DFT results

r2SCAN run on AlTi3N5 in P63/mmc finished: mass per unit volume = 4.07 g cm⁻³, decomposition energy ΔE_d (compound minus competing phases) = 185 meV/atom, atomization energy per atom = 6.13 eV atom⁻¹
r2SCAN+U run on CoRuO3 in R3c finished: mass per unit volume = 6.68 g cm⁻³, decomposition energy ΔE_d (compound minus competing phases) = 63 meV/atom, density of states at the Fermi level = 0.31 per eV per atom